First-principles data

- ordered AlTe0.25Se0.5S0.25 in P3m1, [1-100] axis strained uniaxially by +1.6%: PBE+D3(BJ) harmonic mean of the directional hole effective masses 0.312 mₑ, strain energy E_s 1.630 meV per atom, σ_uniaxial (tensile > 0) 1.310 GPa
- HfGeSiN4 in Pm: GLLB-SC harmonic mean of the directional hole effective masses 1.587 mₑ
- LuNaSSe in I41md, +1.5% strain along [110], no Poisson relaxation: PBE+D3 harmonic mean of the directional hole effective masses 0.518 mₑ, strain energy E_s 2.033 meV per atom, σ_uniaxial (tensile > 0) 1.834 GPa
- SnPtS4 in P2/m: PBE+D3(BJ) harmonic mean of the directional hole effective masses 0.495 mₑ
- LiCuIn2Te4 in I-4, +3% biaxial strain in the (001) plane: DFT-PBEsol harmonic mean of the directional hole effective masses 0.184 mₑ, strain energy E_s 7.065 meV per atom, mean in-plane normal stress in the tension-positive convention 1.186 GPa
- ordered Mo0.75W0.25S2 in Imm2, +0.5% (010) biaxial strain: DFT (LDA) harmonic mean of the directional hole effective masses 0.627 mₑ, strain energy E_s 0.817 meV per atom, mean in-plane normal stress in the tension-positive convention 1.524 GPa
- GaB4N5 in R3m, (10-10) biaxial strain, ε_∥ = +2%, ε_⊥ = 0: DFT-PBEsol harmonic mean of the directional hole effective masses 0.881 mₑ, strain energy E_s 13.77 meV per atom, mean in-plane normal stress in the tension-positive convention 15.77 GPa
- Mg4SnSiO8 in F-43m, +3% biaxial strain in the (001) plane, other dimensions held: PBE+D3(BJ) (remark: doubtful) harmonic mean of the directional hole effective masses 3.037 mₑ